First-principles data

cubic Cu$_{4}$PtNb in F$\bar{4}$3m, (001) in-plane biaxial strain of +2.4% / DFT-r2SCAN / mass per unit volume 11.35 g/cm^3 / average nearest-neighbor distance ⟨d$_{NN}$⟩ 2.516 angstrom / minimum first-shell distance around Pt 2.765 angstrom / first-shell Pt bond distance (max.) 2.954 angstrom / lattice strain perpendicular to the (001) planes -2.041 %
D03 AlCu$_{3}$, (110) in-plane biaxial strain of -0.75% / DFT-r2SCAN / mass per unit volume 7.546 g/cm^3 / average nearest-neighbor distance ⟨d$_{NN}$⟩ 2.486 angstrom / minimum first-shell distance around Al 2.486 angstrom / first-shell Al bond distance (max.) 2.506 angstrom / lattice strain perpendicular to the (110) planes 0.480 %